Calculated properties

Calculations on trigonal CaSn₂Se₃ (P3̄m1, #164) with r2SCAN+rVV10 yield a bulk modulus of 55 GPa.